Relaxed structures from a DFT study of the etch step (*Si)GeH2(OH) + HF(g) + H2O(g) → *SiH + GeH2F(OH)(g) + H2O(g) (HF breaking the last Ge-Si back bond, with H2O as the proton's relay) on Si(111), with one H on each top Si atom

They can include metastable forms, forms that only their symmetry keeps from distorting, and reference structures, such as a clean host or a free molecule. Many lattices were held, and may come from another functional. Learned potentials proposed many of the starting structures, and made any amorphous part.

A slab (1 F, 1 Ge, 23 H, 2 O and 54 Si atoms), relaxed in r2SCAN+rVV10 with the first 27 atoms held:
81
Lattice="11.531 0 0 -5.7655 9.9861 0 0 0 27.5" pbc="T T F"
H 1.922 1.11 6
H 5.765 1.11 6
H 9.609 1.11 6
H 0 4.438 6
H 3.844 4.438 6
H 7.687 4.438 6
H -1.922 7.767 6
H 1.922 7.767 6
H 5.766 7.767 6
Si 1.922 1.11 7.496
Si 5.765 1.11 7.496
Si 9.609 1.11 7.496
Si 0 4.438 7.496
Si 3.844 4.438 7.496
Si 7.687 4.438 7.496
Si -1.922 7.767 7.496
Si 1.922 7.767 7.496
Si 5.766 7.767 7.496
Si 0 0 8.28
Si 3.844 0 8.28
Si 7.687 0 8.28
Si -1.922 3.329 8.28
Si 1.922 3.329 8.28
Si 5.766 3.329 8.28
Si -3.844 6.657 8.28
Si 0 6.657 8.28
Si 3.844 6.657 8.28
Si 1.923 3.328 10.627
Si 5.766 3.327 10.628
Si 9.609 3.327 10.628
Si 0.003 6.654 10.625
Si 3.845 6.657 10.63
Si 7.688 6.655 10.626
Si -1.923 9.984 10.624
Si 1.925 9.984 10.63
Si 5.762 9.984 10.629
Si 0.001 2.218 11.412
Si 3.844 2.215 11.41
Si 7.687 2.217 11.416
Si -1.919 5.547 11.411
Si 1.924 5.545 11.416
Si 5.768 5.546 11.413
Si -3.844 8.874 11.407
Si -0.001 8.875 11.404
Si 3.845 8.873 11.429
Si 0 8.873 13.75
Si -0.002 2.216 13.761
Si 3.846 2.212 13.76
Si 7.689 2.214 13.767
Si -1.918 5.544 13.76
Si 1.921 5.548 13.767
Si 5.773 5.546 13.763
Si -3.839 8.871 13.756
Si 3.844 8.873 13.788
Si 1.921 1.104 14.517
Si 5.767 1.101 14.524
Si 9.612 1.11 14.535
Si 0.002 4.433 14.528
Si 3.847 4.435 14.516
Si 7.695 4.433 14.525
Si -1.917 7.764 14.52
Si 1.913 7.766 14.53
Si 5.775 7.763 14.529
H 1.918 1.1 16.013
H 5.759 1.098 16.02
H 9.616 1.131 16.028
H 0 4.431 16.024
H 7.706 4.435 16.02
H -1.915 7.766 16.015
H 1.859 7.771 16.018
H 5.814 7.751 16.023
Ge 3.893 4.396 16.901
H 5.265 3.989 17.445
H 2.797 3.52 17.52
O 3.638 6.068 17.54
H 4.018 7.812 17.637
H 2.736 6.207 17.873
O 3.714 8.72 17.863
H 2.328 8.203 18.397
H 4.313 9.038 18.546
F 1.572 7.64 18.614

A slab (1 F, 1 Ge, 23 H, 2 O and 54 Si atoms), relaxed in r2SCAN+rVV10 with the first 27 atoms held:
81
Lattice="11.531 0 0 -5.7655 9.9861 0 0 0 27.5" pbc="T T F"
H 1.922 1.11 6
H 5.765 1.11 6
H 9.609 1.11 6
H 0 4.438 6
H 3.844 4.438 6
H 7.687 4.438 6
H -1.922 7.767 6
H 1.922 7.767 6
H 5.766 7.767 6
Si 1.922 1.11 7.496
Si 5.765 1.11 7.496
Si 9.609 1.11 7.496
Si 0 4.438 7.496
Si 3.844 4.438 7.496
Si 7.687 4.438 7.496
Si -1.922 7.767 7.496
Si 1.922 7.767 7.496
Si 5.766 7.767 7.496
Si 0 0 8.28
Si 3.844 0 8.28
Si 7.687 0 8.28
Si -1.922 3.329 8.28
Si 1.922 3.329 8.28
Si 5.766 3.329 8.28
Si -3.844 6.657 8.28
Si 0 6.657 8.28
Si 3.844 6.657 8.28
Si 0 0.001 10.628
Si 3.842 0.014 10.628
Si 7.687 0.002 10.629
Si 1.929 3.326 10.63
Si 5.758 3.327 10.63
Si 9.608 3.326 10.628
Si 0.01 6.648 10.627
Si 3.846 6.644 10.628
Si 7.684 6.649 10.627
Si 0.001 2.22 11.411
Si 3.843 2.224 11.448
Si 7.684 2.221 11.417
Si -1.917 5.548 11.403
Si 1.928 5.539 11.429
Si 5.767 5.541 11.425
Si -3.839 8.873 11.396
Si -0.005 8.872 11.393
Si 3.844 8.867 11.405
Si -3.824 8.891 13.743
Si -0.02 8.891 13.74
Si 0.003 2.221 13.762
Si 7.682 2.22 13.772
Si 3.841 2.315 13.807
Si -1.912 5.537 13.751
Si 2.005 5.475 13.781
Si 5.693 5.477 13.775
Si 3.844 8.878 13.764
Si 1.9 7.731 14.429
Si 5.788 7.73 14.433
Si 1.935 1.122 14.513
Si 5.745 1.121 14.513
Si 9.611 1.113 14.523
Si 0.023 4.444 14.517
Si 7.682 4.452 14.508
Si -1.92 7.755 14.511
Si 3.853 4.451 14.834
H 1.873 1.076 16.009
H 5.781 1.068 16.013
H 9.614 1.098 16.021
H 0.011 4.432 16.015
H 7.72 4.456 16.006
H -1.917 7.768 16.008
H 1.835 7.768 15.954
H 5.84 7.76 15.959
H 3.022 7.335 16.702
H 4.627 7.319 16.711
H 3.332 2.445 17.195
H 5.797 3.585 17.198
O 3.821 7.16 17.282
H 3.805 6.165 17.624
Ge 4.42 3.314 17.769
F 3.761 4.956 18.267
O 4.583 2.664 19.416
H 5.31 3.052 19.913

A slab (1 F, 1 Ge, 23 H, 2 O and 54 Si atoms), relaxed in r2SCAN+rVV10 with the first 27 atoms held:
81
Lattice="11.531 0 0 -5.7655 9.9861 0 0 0 27.5" pbc="T T F"
H 1.922 1.11 6
H 5.765 1.11 6
H 9.609 1.11 6
H 0 4.438 6
H 3.844 4.438 6
H 7.687 4.438 6
H -1.922 7.767 6
H 1.922 7.767 6
H 5.766 7.767 6
Si 1.922 1.11 7.496
Si 5.765 1.11 7.496
Si 9.609 1.11 7.496
Si 0 4.438 7.496
Si 3.844 4.438 7.496
Si 7.687 4.438 7.496
Si -1.922 7.767 7.496
Si 1.922 7.767 7.496
Si 5.766 7.767 7.496
Si 0 0 8.28
Si 3.844 0 8.28
Si 7.687 0 8.28
Si -1.922 3.329 8.28
Si 1.922 3.329 8.28
Si 5.766 3.329 8.28
Si -3.844 6.657 8.28
Si 0 6.657 8.28
Si 3.844 6.657 8.28
Si 3.843 0 10.623
Si -1.921 3.329 10.627
Si 1.924 3.33 10.629
Si 5.766 3.331 10.63
Si 0.002 6.654 10.626
Si 3.845 6.657 10.631
Si 7.686 6.655 10.628
Si 1.926 9.985 10.628
Si 5.763 9.984 10.627
Si 0.001 2.218 11.409
Si 3.846 2.217 11.413
Si 7.689 2.218 11.413
Si -1.921 5.547 11.412
Si 1.924 5.549 11.421
Si 5.766 5.548 11.426
Si -3.842 8.876 11.404
Si -0.001 8.876 11.397
Si 3.845 8.874 11.423
Si -3.846 8.87 13.748
Si 0 8.87 13.739
Si 0.002 2.22 13.758
Si 3.843 2.217 13.765
Si 7.694 2.22 13.764
Si -1.918 5.549 13.763
Si 1.922 5.552 13.775
Si 5.767 5.553 13.783
Si 3.85 8.87 13.778
Si 1.919 1.1 14.513
Si 5.772 1.098 14.504
Si 9.616 1.107 14.522
Si 0.002 4.436 14.527
Si 3.842 4.435 14.524
Si 7.694 4.439 14.525
Si -1.92 7.772 14.515
Si 1.915 7.774 14.527
Si 5.776 7.771 14.546
H 1.901 1.089 16.008
H 5.788 1.06 16.002
H 9.625 1.117 16.018
H -0.003 4.429 16.022
H 3.821 4.409 16.015
H 7.715 4.437 16.02
H -1.913 7.783 16.011
H 1.851 7.81 16.017
H 5.817 7.794 16.035
H 3.648 2.057 17.434
H 5.916 3.395 17.501
O 3.873 6.663 17.501
H 3.224 7.273 17.865
H 3.825 5.883 18.074
Ge 4.704 2.81 18.213
F 3.897 4.214 18.911
O 5.141 1.786 19.576
H 5.895 2.12 20.072

A slab (1 F, 1 Ge, 23 H, 2 O and 54 Si atoms), relaxed in r2SCAN+rVV10 with the first 27 atoms held:
81
Lattice="11.531 0 0 -5.7655 9.9861 0 0 0 27.5" pbc="T T F"
H 1.922 1.11 6
H 5.765 1.11 6
H 9.609 1.11 6
H 0 4.438 6
H 3.844 4.438 6
H 7.687 4.438 6
H -1.922 7.767 6
H 1.922 7.767 6
H 5.766 7.767 6
Si 1.922 1.11 7.496
Si 5.765 1.11 7.496
Si 9.609 1.11 7.496
Si 0 4.438 7.496
Si 3.844 4.438 7.496
Si 7.687 4.438 7.496
Si -1.922 7.767 7.496
Si 1.922 7.767 7.496
Si 5.766 7.767 7.496
Si 0 0 8.28
Si 3.844 0 8.28
Si 7.687 0 8.28
Si -1.922 3.329 8.28
Si 1.922 3.329 8.28
Si 5.766 3.329 8.28
Si -3.844 6.657 8.28
Si 0 6.657 8.28
Si 3.844 6.657 8.28
Si 3.843 0.001 10.624
Si 7.69 0 10.628
Si 11.529 -0.001 10.627
Si -1.922 3.33 10.627
Si 1.924 3.329 10.63
Si 5.764 3.331 10.631
Si 0.004 6.653 10.623
Si 3.845 6.656 10.631
Si 7.684 6.655 10.627
Si 0.001 2.219 11.411
Si 3.845 2.216 11.419
Si 7.687 2.221 11.411
Si -1.92 5.55 11.408
Si 1.924 5.547 11.419
Si 5.765 5.548 11.428
Si -3.843 8.875 11.405
Si 0 8.873 11.397
Si 3.845 8.874 11.421
Si 0.005 8.866 13.739
Si 0 2.22 13.76
Si 3.843 2.217 13.773
Si 7.692 2.221 13.761
Si -1.916 5.549 13.757
Si 1.92 5.552 13.771
Si 5.766 5.553 13.786
Si -3.844 8.871 13.751
Si 3.846 8.871 13.776
Si 1.917 1.101 14.517
Si 5.773 1.093 14.503
Si 9.611 1.108 14.523
Si 0.001 4.436 14.527
Si 3.838 4.439 14.528
Si 7.697 4.441 14.521
Si -1.918 7.77 14.514
Si 1.918 7.77 14.534
Si 5.773 7.773 14.543
H 5.801 1.048 16.001
H 1.898 1.091 16.013
H 9.604 1.12 16.019
H -0.005 4.429 16.023
H 3.804 4.429 16.019
H 7.731 4.44 16.016
H -1.912 7.779 16.01
H 1.875 7.79 16.024
H 5.804 7.795 16.033
H 5.962 3.443 17.317
H 3.738 2.035 17.454
O 3.806 6.581 17.58
Ge 4.861 2.786 18.135
H 3.841 5.8 18.152
H 3.727 7.323 18.186
F 4.095 4.131 18.981
O 5.497 1.719 19.383
H 6.317 2.04 19.771

A slab (1 F, 1 Ge, 23 H, 2 O and 54 Si atoms), relaxed in r2SCAN+rVV10 with the first 27 atoms held:
81
Lattice="11.531 0 0 -5.7655 9.9861 0 0 0 27.5" pbc="T T F"
H 1.922 1.11 6
H 5.765 1.11 6
H 9.609 1.11 6
H 0 4.438 6
H 3.844 4.438 6
H 7.687 4.438 6
H -1.922 7.767 6
H 1.922 7.767 6
H 5.766 7.767 6
Si 1.922 1.11 7.496
Si 5.765 1.11 7.496
Si 9.609 1.11 7.496
Si 0 4.438 7.496
Si 3.844 4.438 7.496
Si 7.687 4.438 7.496
Si -1.922 7.767 7.496
Si 1.922 7.767 7.496
Si 5.766 7.767 7.496
Si 0 0 8.28
Si 3.844 0 8.28
Si 7.687 0 8.28
Si -1.922 3.329 8.28
Si 1.922 3.329 8.28
Si 5.766 3.329 8.28
Si -3.844 6.657 8.28
Si 0 6.657 8.28
Si 3.844 6.657 8.28
Si 0.001 -0.001 10.627
Si 3.844 0.001 10.625
Si 7.69 0.004 10.629
Si 1.922 3.325 10.628
Si 5.769 3.327 10.63
Si 9.608 3.326 10.63
Si -3.84 6.658 10.627
Si -0.001 6.653 10.623
Si 3.844 6.659 10.627
Si 0.001 2.219 11.415
Si 3.844 2.219 11.414
Si 7.688 2.219 11.433
Si -1.921 5.545 11.414
Si 1.923 5.546 11.41
Si 5.768 5.548 11.406
Si -3.842 8.877 11.413
Si 0.003 8.872 11.396
Si 3.846 8.877 11.413
Si 0.002 8.869 13.74
Si -0.001 2.215 13.767
Si 3.845 2.214 13.768
Si 7.69 2.218 13.791
Si -1.923 5.544 13.766
Si 1.922 5.545 13.76
Si 5.77 5.553 13.754
Si -3.841 8.879 13.764
Si 3.846 8.88 13.766
Si 1.923 1.111 14.532
Si 5.765 1.091 14.517
Si 9.614 1.106 14.546
Si 0 4.433 14.528
Si 3.851 4.439 14.516
Si 7.683 4.444 14.534
Si -1.917 7.767 14.517
Si 1.923 7.766 14.518
Si 5.768 7.77 14.525
H 5.742 1.036 16.006
H 1.929 1.109 16.028
H 9.633 1.094 16.037
H -0.003 4.438 16.023
H 7.674 4.481 16.029
H -1.904 7.778 16.015
H 1.911 7.766 16.015
H 5.775 7.772 16.02
Ge 3.822 4.491 16.905
H 5.867 3.362 17.344
H 2.478 4.077 17.501
H 4.253 5.855 17.462
F 7.605 2.303 17.578
O 4.935 3.242 17.584
H 7.03 1.695 18.072
H 5.565 0.196 18.316
H 5.196 1.693 18.468
O 5.828 1.003 18.769

A slab (1 F, 1 Ge, 23 H, 2 O and 54 Si atoms), relaxed in r2SCAN+rVV10 with the first 27 atoms held:
81
Lattice="11.531 0 0 -5.7655 9.9861 0 0 0 27.5" pbc="T T F"
H 1.922 1.11 6
H 5.765 1.11 6
H 9.609 1.11 6
H 0 4.438 6
H 3.844 4.438 6
H 7.687 4.438 6
H -1.922 7.767 6
H 1.922 7.767 6
H 5.766 7.767 6
Si 1.922 1.11 7.496
Si 5.765 1.11 7.496
Si 9.609 1.11 7.496
Si 0 4.438 7.496
Si 3.844 4.438 7.496
Si 7.687 4.438 7.496
Si -1.922 7.767 7.496
Si 1.922 7.767 7.496
Si 5.766 7.767 7.496
Si 0 0 8.28
Si 3.844 0 8.28
Si 7.687 0 8.28
Si -1.922 3.329 8.28
Si 1.922 3.329 8.28
Si 5.766 3.329 8.28
Si -3.844 6.657 8.28
Si 0 6.657 8.28
Si 3.844 6.657 8.28
Si 3.849 -0.001 10.626
Si 7.689 0 10.635
Si 1.921 3.327 10.619
Si 5.771 3.328 10.63
Si 9.605 3.327 10.629
Si -3.842 6.657 10.627
Si -0.003 6.662 10.628
Si 3.845 6.661 10.63
Si 5.761 9.983 10.628
Si 0.001 2.218 11.401
Si 3.843 2.221 11.399
Si 7.689 2.216 11.434
Si -1.922 5.546 11.413
Si 1.92 5.544 11.393
Si 5.767 5.548 11.415
Si -3.84 8.879 11.402
Si 0.003 8.879 11.427
Si 3.842 8.876 11.436
Si -0.001 2.217 13.744
Si 3.85 2.217 13.743
Si 1.914 5.548 13.735
Si -3.83 8.882 13.747
Si 7.685 2.212 13.795
Si -1.921 5.548 13.763
Si 5.779 5.55 13.768
Si 0.003 8.882 13.782
Si 3.839 8.874 13.799
Si 1.924 1.115 14.507
Si 9.623 1.116 14.542
Si 0.003 4.432 14.513
Si 3.841 4.446 14.494
Si 7.696 4.436 14.539
Si 1.913 7.747 14.536
Si -1.919 7.766 14.527
Si 5.786 7.773 14.514
Si 5.755 1.112 14.551
H 1.923 1.11 16.005
H 5.679 1.144 16.036
H 9.699 1.161 16.031
H 0.008 4.433 16.008
H 7.695 4.455 16.034
H 1.884 7.635 16.02
H -1.938 7.765 16.021
H 5.849 7.769 16.009
Ge 3.809 4.308 16.869
F 7.591 0.001 17.107
H 4.623 8.995 17.347
H 4.907 3.407 17.448
H 2.45 3.868 17.432
H 2.585 9.458 17.388
O 4.144 5.961 17.568
H 3.838 7.689 17.592
O 3.842 8.652 17.794
H 4.523 5.866 18.449

A slab (1 F, 1 Ge, 23 H, 2 O and 54 Si atoms), relaxed in r2SCAN+rVV10 with the first 27 atoms held:
81
Lattice="11.531 0 0 -5.7655 9.9861 0 0 0 27.5" pbc="T T F"
H 1.922 1.11 6
H 5.765 1.11 6
H 9.609 1.11 6
H 0 4.438 6
H 3.844 4.438 6
H 7.687 4.438 6
H -1.922 7.767 6
H 1.922 7.767 6
H 5.766 7.767 6
Si 1.922 1.11 7.496
Si 5.765 1.11 7.496
Si 9.609 1.11 7.496
Si 0 4.438 7.496
Si 3.844 4.438 7.496
Si 7.687 4.438 7.496
Si -1.922 7.767 7.496
Si 1.922 7.767 7.496
Si 5.766 7.767 7.496
Si 0 0 8.28
Si 3.844 0 8.28
Si 7.687 0 8.28
Si -1.922 3.329 8.28
Si 1.922 3.329 8.28
Si 5.766 3.329 8.28
Si -3.844 6.657 8.28
Si 0 6.657 8.28
Si 3.844 6.657 8.28
Si 7.689 0.004 10.629
Si 11.53 -0.001 10.628
Si 1.924 3.328 10.628
Si 5.767 3.329 10.632
Si 9.604 3.327 10.626
Si 0.003 6.656 10.623
Si 3.848 6.656 10.63
Si 7.685 6.655 10.628
Si -1.921 9.984 10.626
Si -0.002 2.22 11.406
Si 3.846 2.214 11.414
Si 7.686 2.22 11.429
Si -1.919 5.548 11.4
Si 1.924 5.548 11.41
Si 5.767 5.546 11.429
Si -3.843 8.875 11.412
Si 0.003 8.874 11.403
Si 3.844 8.875 11.415
Si -1.928 5.534 13.743
Si 0.008 8.883 13.75
Si -0.016 2.225 13.753
Si 3.852 2.224 13.764
Si 7.685 2.226 13.786
Si 1.922 5.548 13.759
Si 5.767 5.539 13.786
Si -3.849 8.869 13.765
Si 3.844 8.877 13.767
Si 1.913 1.116 14.489
Si 5.766 1.105 14.538
Si 9.606 1.107 14.534
Si -0.001 4.443 14.518
Si 3.832 4.439 14.538
Si -1.912 7.757 14.489
Si 1.921 7.766 14.524
Si 5.761 7.762 14.535
Si 7.696 4.442 14.557
H 1.86 1.133 15.991
H 5.764 1.055 16.029
H 9.624 1.106 16.028
H -0.007 4.442 16.014
H 7.763 4.473 16.044
H -1.903 7.721 15.992
H 1.91 7.77 16.019
H 5.768 7.782 16.03
Ge 3.912 4.303 16.919
H 2.886 0.344 17.238
O 5.548 3.676 17.243
H -1.983 9.087 17.32
H 2.866 3.32 17.473
H 3.756 5.663 17.61
H 5.513 2.871 17.791
O -2.272 9.858 17.827
H 4.628 0.766 18.358
F 5.33 1.349 18.68

A slab (1 F, 1 Ge, 23 H, 2 O and 54 Si atoms), relaxed in r2SCAN+rVV10 with the first 27 atoms held:
81
Lattice="11.531 0 0 -5.7655 9.9861 0 0 0 27.5" pbc="T T F"
H 1.922 1.11 6
H 5.765 1.11 6
H 9.609 1.11 6
H 0 4.438 6
H 3.844 4.438 6
H 7.687 4.438 6
H -1.922 7.767 6
H 1.922 7.767 6
H 5.766 7.767 6
Si 1.922 1.11 7.496
Si 5.765 1.11 7.496
Si 9.609 1.11 7.496
Si 0 4.438 7.496
Si 3.844 4.438 7.496
Si 7.687 4.438 7.496
Si -1.922 7.767 7.496
Si 1.922 7.767 7.496
Si 5.766 7.767 7.496
Si 0 0 8.28
Si 3.844 0 8.28
Si 7.687 0 8.28
Si -1.922 3.329 8.28
Si 1.922 3.329 8.28
Si 5.766 3.329 8.28
Si -3.844 6.657 8.28
Si 0 6.657 8.28
Si 3.844 6.657 8.28
Si 0 0 10.625
Si 3.844 0.002 10.628
Si 7.688 0.007 10.631
Si 1.922 3.329 10.625
Si 5.773 3.326 10.632
Si 9.603 3.326 10.631
Si -3.842 6.657 10.627
Si -0.005 6.66 10.624
Si 3.844 6.659 10.625
Si 0 2.22 11.406
Si 3.845 2.222 11.411
Si 7.689 2.218 11.448
Si -1.922 5.546 11.414
Si 5.767 5.548 11.407
Si 1.919 5.551 11.399
Si -3.843 8.877 11.411
Si 0.002 8.879 11.41
Si 3.844 8.877 11.407
Si 1.916 5.552 13.744
Si -0.007 2.22 13.752
Si 3.854 2.215 13.764
Si 7.694 2.217 13.814
Si -1.925 5.545 13.764
Si 5.777 5.549 13.755
Si -3.84 8.869 13.762
Si 0 8.879 13.758
Si 3.847 8.881 13.755
Si 1.918 1.11 14.501
Si 5.765 1.1 14.548
Si 9.624 1.101 14.548
Si 0.002 4.436 14.519
Si 3.842 4.447 14.497
Si -1.915 7.764 14.522
Si 1.927 7.769 14.514
Si 5.762 7.767 14.519
Si 7.689 4.445 14.551
H 1.904 1.104 16.004
H 5.707 1.066 16.038
H 9.69 1.072 16.034
H 0.015 4.431 16.015
H 7.684 4.494 16.04
H -1.92 7.768 16.017
H 1.931 7.758 16.01
H 5.76 7.766 16.015
Ge 3.767 4.514 16.888
H 3.121 2.239 17.045
F 7.824 2.118 17.317
H 2.541 5.266 17.421
O 3.671 2.831 17.573
H 5.036 5.038 17.56
H 7.084 2.132 17.943
H 5.036 2.323 18.426
O 5.891 2.19 18.902
H 5.774 1.421 19.466

A slab (1 Ge, 20 H, 1 O and 54 Si atoms), relaxed in r2SCAN+rVV10 with the first 27 atoms held:
76
Lattice="11.531 0 0 -5.7655 9.9861 0 0 0 27.5" pbc="T T F"
H 1.922 1.11 6
H 5.765 1.11 6
H 9.609 1.11 6
H 0 4.438 6
H 3.844 4.438 6
H 7.687 4.438 6
H -1.922 7.767 6
H 1.922 7.767 6
H 5.766 7.767 6
Si 1.922 1.11 7.496
Si 5.765 1.11 7.496
Si 9.609 1.11 7.496
Si 0 4.438 7.496
Si 3.844 4.438 7.496
Si 7.687 4.438 7.496
Si -1.922 7.767 7.496
Si 1.922 7.767 7.496
Si 5.766 7.767 7.496
Si 0 0 8.28
Si 3.844 0 8.28
Si 7.687 0 8.28
Si -1.922 3.329 8.28
Si 1.922 3.329 8.28
Si 5.766 3.329 8.28
Si -3.844 6.657 8.28
Si 0 6.657 8.28
Si 3.844 6.657 8.28
Si 0 0 10.627
Si 3.844 0 10.625
Si 7.689 0.001 10.629
Si -1.922 3.328 10.628
Si 1.922 3.328 10.628
Si 5.767 3.331 10.629
Si -3.843 6.657 10.627
Si -0.001 6.657 10.627
Si 3.846 6.658 10.629
Si 0.001 2.219 11.415
Si 3.845 2.218 11.409
Si 7.688 2.219 11.416
Si -1.922 5.547 11.413
Si 1.923 5.549 11.411
Si 5.768 5.55 11.418
Si -3.842 8.877 11.409
Si 0.001 8.877 11.408
Si 3.846 8.876 11.417
Si 0.001 2.217 13.767
Si 3.843 2.214 13.758
Si 7.689 2.22 13.767
Si -1.923 5.547 13.763
Si 1.925 5.541 13.762
Si 5.767 5.551 13.77
Si -3.844 8.874 13.756
Si -0.005 8.878 13.757
Si 3.853 8.876 13.771
Si 1.924 1.104 14.524
Si 5.767 1.108 14.524
Si 9.61 1.109 14.53
Si 0 4.437 14.526
Si 3.848 4.43 14.524
Si 7.688 4.439 14.531
Si -1.923 7.766 14.522
Si 1.921 7.767 14.51
Si 5.774 7.769 14.541
H 1.927 1.1 16.019
H 5.764 1.102 16.02
H 9.611 1.11 16.025
H -0.003 4.442 16.021
H 7.698 4.438 16.026
H -1.92 7.77 16.018
H 1.891 7.781 16.01
H 5.793 7.786 16.032
Ge 3.828 4.472 16.912
H 3.146 6.685 17.143
H 2.568 3.808 17.491
H 5.079 3.857 17.536
O 3.904 6.18 17.459
